First-principles data

Formula & Space group & Case & Method & Remark & Result \\
\hline
La2Ir7 & R-3m, No. 166 & cell and coordinates from the r²SCAN meta-GGA & HSE06 + Boltzmann transport with a constant mean free path & the same calculation in r2SCAN missed its lab check & ordinary weak-field Hall coefficient at 295 K (negative if electron-like) (field along a) 2.22 ×10⁻¹⁰ m³/C; ordinary weak-field Hall coefficient at 295 K (negative if electron-like) (field along c) 1.47 ×10⁻¹⁰ m³/C; ordinary weak-field Hall coefficient at 295 K (negative if electron-like) (averaged over directions) 1.97 ×10⁻¹⁰ m³/C \\
Zr5Pb3Te & P63/mcm & r2SCAN structure & LAK + Boltzmann transport with a constant mean free path & the same calculation in r2SCAN missed its lab check & ordinary weak-field Hall coefficient at 295 K (negative if electron-like) (field along a) 20.3 ×10⁻¹⁰ m³/C; ordinary weak-field Hall coefficient at 295 K (negative if electron-like) (field along c) -21.6 ×10⁻¹⁰ m³/C; ordinary weak-field Hall coefficient at 295 K (negative if electron-like) (averaged over directions) 6.33 ×10⁻¹⁰ m³/C \\
Lu6Ni2Sn & Immm, No. 71 & r2SCAN-relaxed structure, a < b < c & r2SCAN with spin–orbit coupling + Boltzmann transport with a constant mean free path & the same calculation in r2SCAN missed its lab check & ordinary weak-field Hall coefficient at 295 K (negative if electron-like) (field along a) -4.95 ×10⁻¹⁰ m³/C; ordinary weak-field Hall coefficient at 295 K (negative if electron-like) (field along b) 10.3 ×10⁻¹⁰ m³/C; ordinary weak-field Hall coefficient at 295 K (negative if electron-like) (field along c) 0.545 ×10⁻¹⁰ m³/C; ordinary weak-field Hall coefficient at 295 K (negative if electron-like) (averaged over directions) 1.95 ×10⁻¹⁰ m³/C \\
Ir3Si & I4/mcm, No. 140 & - & r2SCAN + Boltzmann transport with electron-phonon scattering & this method missed its lab check on Hall coefficients for a constant mean free path; may not be converged & ordinary weak-field Hall coefficient at 295 K (negative if electron-like) (field along a) 0.134 ×10⁻¹⁰ m³/C; ordinary weak-field Hall coefficient at 295 K (negative if electron-like) (field along c) -0.662 ×10⁻¹⁰ m³/C; ordinary weak-field Hall coefficient at 295 K (negative if electron-like) (averaged over directions) -0.131 ×10⁻¹⁰ m³/C; phonon-limited Hall mobility at 295 K (from the means over directions) 0.17 cm²/(V s) \\
La3Ir2 & R-3, No. 148 & cell and coordinates from the r²SCAN meta-GGA & LAK + Boltzmann transport with a constant mean free path & the same calculation in r2SCAN missed its lab check; the structure isn't fully relaxed & ordinary weak-field Hall coefficient at 295 K (negative if electron-like) (field along a) -2.41 ×10⁻¹⁰ m³/C; ordinary weak-field Hall coefficient at 295 K (negative if electron-like) (field along c) -8.58 ×10⁻¹⁰ m³/C; ordinary weak-field Hall coefficient at 295 K (negative if electron-like) (averaged over directions) -4.47 ×10⁻¹⁰ m³/C \\
CrB-type tantalum monoboride & - & r2SCAN-relaxed structure, c < a < b & r2SCAN with spin–orbit coupling + Boltzmann transport with a constant relaxation time & the same calculation in r2SCAN missed its lab check on Hall coefficients for a constant mean free path & ordinary weak-field Hall coefficient at 295 K (negative if electron-like) (field along a) -6.06 ×10⁻¹⁰ m³/C; ordinary weak-field Hall coefficient at 295 K (negative if electron-like) (field along b) -3.40 ×10⁻¹⁰ m³/C; ordinary weak-field Hall coefficient at 295 K (negative if electron-like) (field along c) -11.4 ×10⁻¹⁰ m³/C; ordinary weak-field Hall coefficient at 295 K (negative if electron-like) (averaged over directions) -6.95 ×10⁻¹⁰ m³/C \\
B33 HfPt & Cmcm & r2SCAN structure, axes a < c < b & r2SCAN + Boltzmann transport with a constant mean free path & this method missed its lab check; the lattice has imaginary phonons at 295 K in one or more functionals & ordinary weak-field Hall coefficient at 295 K (negative if electron-like) (field along a) -2.90 ×10⁻¹⁰ m³/C; ordinary weak-field Hall coefficient at 295 K (negative if electron-like) (field along b) -1.19 ×10⁻¹⁰ m³/C; ordinary weak-field Hall coefficient at 295 K (negative if electron-like) (field along c) -0.015 ×10⁻¹⁰ m³/C; ordinary weak-field Hall coefficient at 295 K (negative if electron-like) (averaged over directions) -1.37 ×10⁻¹⁰ m³/C \\
Bi4I & C2/m, No. 12 & r2SCAN-relaxed structure, b < c < a & HSE06 + Boltzmann transport with a constant relaxation time & the same calculation in r2SCAN missed its lab check on Hall coefficients for a constant mean free path; without dispersion, so weakly bound layers or chains may lie too far apart; the mean Hall coefficient's sign depends on the scattering that is assumed; so anisotropic that a polycrystal's value can lie far from the mean & ordinary weak-field Hall coefficient at 295 K (negative if electron-like) (averaged over directions) -8.08 ×10⁻¹⁰ m³/C \\
ScNiSn & Pnma & r2SCAN structure, axes b < a < c & LAK + Boltzmann transport with a constant relaxation time & the same calculation in r2SCAN missed its lab check on Hall coefficients for a constant mean free path; so anisotropic that a polycrystal's value can lie far from the mean & ordinary weak-field Hall coefficient at 295 K (negative if electron-like) (field along a) 7.31 ×10⁻¹⁰ m³/C; ordinary weak-field Hall coefficient at 295 K (negative if electron-like) (field along b) 0.956 ×10⁻¹⁰ m³/C; ordinary weak-field Hall coefficient at 295 K (negative if electron-like) (field along c) 2.41 ×10⁻¹⁰ m³/C; ordinary weak-field Hall coefficient at 295 K (negative if electron-like) (averaged over directions) 3.56 ×10⁻¹⁰ m³/C \\
LaRh3Si2 & P6/mmm, No. 191 & cell and coordinates from the r²SCAN meta-GGA & PBEsol + Boltzmann transport with a constant relaxation time & the same calculation in r2SCAN missed its lab check on Hall coefficients for a constant mean free path; so anisotropic that a polycrystal's value can lie far from the mean & ordinary weak-field Hall coefficient at 295 K (negative if electron-like) (field along a) 0.885 ×10⁻¹⁰ m³/C; ordinary weak-field Hall coefficient at 295 K (negative if electron-like) (field along c) -7.97 ×10⁻¹⁰ m³/C; ordinary weak-field Hall coefficient at 295 K (negative if electron-like) (averaged over directions) -2.07 ×10⁻¹⁰ m³/C \\
Sr2Pd2Al & Fdd2, No. 43 & r2SCAN-relaxed structure, c < a < b & PBEsol + Boltzmann transport with a constant mean free path & the same calculation in r2SCAN missed its lab check; the mean Hall coefficient's sign depends on the scattering that is assumed & ordinary weak-field Hall coefficient at 295 K (negative if electron-like) (field along a) -0.480 ×10⁻¹⁰ m³/C; ordinary weak-field Hall coefficient at 295 K (negative if electron-like) (field along b) -0.396 ×10⁻¹⁰ m³/C; ordinary weak-field Hall coefficient at 295 K (negative if electron-like) (field along c) 0.366 ×10⁻¹⁰ m³/C; ordinary weak-field Hall coefficient at 295 K (negative if electron-like) (averaged over directions) -0.170 ×10⁻¹⁰ m³/C \\
W5Si3 & I4/mcm & r2SCAN structure & r2SCAN with spin–orbit coupling + Boltzmann transport with a constant mean free path & the same calculation in r2SCAN missed its lab check; a component's sign depends on the scattering that is assumed & ordinary weak-field Hall coefficient at 295 K (negative if electron-like) (field along a) -4.34 ×10⁻¹⁰ m³/C; ordinary weak-field Hall coefficient at 295 K (negative if electron-like) (field along c) -0.372 ×10⁻¹⁰ m³/C; ordinary weak-field Hall coefficient at 295 K (negative if electron-like) (averaged over directions) -3.02 ×10⁻¹⁰ m³/C \\